HISS gives near-interface oxygen vacancy in a-ZrO₂/a-Al₂O₃ (0.1 Å into the amorphous Al2O3 from interface 1, total charge 0, reaction: the O vacancy + H2 → 2 H on its cations) (remark: one path at one site in one model; the H2 is bound to the site; not checked against measurements) a final-state energy on the reaction path, measured from the unreacted neutral site and isolated H₂ of -0.83 eV.
r²SCAN+rVV10 gives a regular Ga-O bond near the interface of amorphous Al2O3 on amorphous InGaZn4O7 (0.3 Å into the amorphous InGaZn4O7 from interface 1, total charge 0, reaction: Ga-O + H2 → Ga-H + H-O) (remark: one path at one site in one model; an end point may not be fully relaxed; the products have a lower arrangement; not checked against measurements) a final-state energy on the reaction path, measured from the unreacted neutral site and isolated H₂ of 1.67 eV.
HSE06 gives near-interface oxygen vacancy in a-SiO₂/a-InGaZnO₄ (2.2 Å into the amorphous InGaZnO4 from interface 2, total charge 0, reaction: the O vacancy + H2 → 2 H on its cations) (remark: one path at one site in one model; the products have a lower arrangement; not checked against measurements) a final-state energy on the reaction path, measured from the unreacted neutral site and isolated H₂ of 0.33 eV.
HSE06 predicts that an O vacancy near the interface of orthorhombic HfO₂(100) on amorphous SiO₂ (0.7 Å into the orthorhombic HfO2 from interface 1, total charge 0, reaction: among the atoms of the O vacancy + H2, a step that breaks O-Si and forms Hf-O and Hf-H) (remark: one path at one site in one model; not checked against measurements) has a final-state energy on the reaction path, measured from the unreacted neutral site and isolated H₂ of -1.34 eV.
r²SCAN predicts that an O vacancy near the amorphous-Al₂O₃/bixbyite-In₂O₃(001) interface (1.9 Å into the amorphous Al2O3 from interface 1, total charge 0, reaction: the O vacancy + H2 → 2 H on its cations) (remark: one path at one site in one model; not checked against measurements) has a final-state energy on the reaction path, measured from the unreacted neutral site and isolated H₂ of -0.23 eV.
r²SCAN gives an O vacancy in the interfacial region between an amorphous Al₂O₃ film and the ZnO(112̄0) substrate (0.5 Å into the amorphous Al2O3 from interface 1, total charge 0, reaction: the O vacancy + H2 → 2 H on its cations) (remark: one path at one site in one model; the products have a lower arrangement; not checked against measurements) a final-state energy on the reaction path, measured from the unreacted neutral site and isolated H₂ of -0.17 eV.
HISS predicts that near-interface oxygen vacancy in a-HfO₂/a-InGaZn₄O₇ (0.6 Å into the amorphous InGaZn4O7 from interface 1, total charge 0, reaction: the O vacancy + H2 → 2 H on its cations) (remark: one path at one site in one model; the H2 is bound to the site; the products have a lower arrangement; not checked against measurements) has a final-state energy on the reaction path, measured from the unreacted neutral site and isolated H₂ of -0.24 eV.
HSE06 gives regular In-O bond near the a-Al₂O₃/a-InGaZnO₄ interface (3.3 Å into the amorphous InGaZnO4 from interface 2, total charge 0, reaction: In-O + H2 → In-H + H-O) (remark: one path at one site in one model; may include a change elsewhere in the stack; the products have a lower arrangement; not checked against measurements) a final-state energy on the reaction path, measured from the unreacted neutral site and isolated H₂ of 1.02 eV.
r²SCAN predicts that an O vacancy defect near the interface of an amorphous Al₂O₃ film with a β-Ga₂O₃(2̄01) substrate (3.1 Å into the amorphous Al2O3 from interface 1, total charge 0, reaction: the O vacancy + H2 → 2 H on its cations) (remark: one path at one site in one model; not checked against measurements) has a final-state energy on the reaction path, measured from the unreacted neutral site and isolated H₂ of -0.84 eV.
RPBE predicts that regular Zn-O bond near the a-HfO₂/a-InGa₃Zn₂O₈ interface (0.3 Å into the amorphous HfO2 from interface 1, total charge 0, reaction: Zn-O + H2 → Zn-H + H-O) (remark: one path at one site in one model; the bonds that change differ from those named; the end differs between HSE06 and r2SCAN; not checked against measurements) has a final-state energy on the reaction path, measured from the unreacted neutral site and isolated H₂ of 0.93 eV.
r²SCAN+rVV10 predicts that regular Hf-O bond near the a-HfO₂/a-In₂O₃ interface (2.0 Å into the amorphous HfO2 from interface 1, total charge 0, reaction: Hf-O + H2 → Hf-H + H-O) (remark: one path at one site in one model; an end point may not be fully relaxed; the path dips below its end; the products have a lower arrangement; not checked against measurements) has a final-state energy on the reaction path, measured from the unreacted neutral site and isolated H₂ of 1.30 eV.
HSE06 gives an O vacancy near the interface of amorphous Al2O3 on amorphous In3GaZn2O8 (5.2 Å into the amorphous Al2O3 from interface 1, total charge 0, reaction: the O vacancy + H2 → 2 H on its cations) (remark: one path at one site in one model; may include a change elsewhere in the stack; not checked against measurements) a final-state energy on the reaction path, measured from the unreacted neutral site and isolated H₂ of -0.53 eV.
r²SCAN+rVV10 gives near-interface oxygen vacancy in a-HfO₂/a-InGaZnO₄ (6.7 Å into the amorphous InGaZnO4 from interface 2, total charge 0, reaction: the O vacancy + H2 → 2 H on its cations) (remark: one path at one site in one model; may include a change elsewhere in the stack; the products have a lower arrangement; not checked against measurements) a final-state energy on the reaction path, measured from the unreacted neutral site and isolated H₂ of 0.21 eV.
HISS predicts that an O vacancy near the interface of amorphous HfO2 on amorphous In3GaZn2O8 (1.2 Å into the amorphous HfO2 from interface 2, total charge 0, reaction: the O vacancy + H2 → 2 H on its cations) (remark: one path at one site in one model; an end point may not be fully relaxed; may include a change elsewhere in the stack; not checked against measurements) has a final-state energy on the reaction path, measured from the unreacted neutral site and isolated H₂ of -0.37 eV.
RPBE gives an O vacancy near the interface of amorphous Al2O3 on amorphous InGa3Zn2O8 (2.3 Å into the amorphous InGa3Zn2O8 from interface 2, total charge 0, reaction: the O vacancy + H2 → 2 H on its cations) (remark: one path at one site in one model; not checked against measurements) a final-state energy on the reaction path, measured from the unreacted neutral site and isolated H₂ of 0.66 eV.
r²SCAN gives an O vacancy near the interfaces of HfO₂ over SiO₂ on Si(001) (1.1 Å into the amorphous HfO2 from interface 2, the first interface of SiO2 with HfO2, total charge 0, reaction: the O vacancy + H2 → 2 H on its cations) (remark: one path at one site in one model; the H2 is bound to the site; not checked against measurements) a final-state energy on the reaction path, measured from the unreacted neutral site and isolated H₂ of -1.78 eV.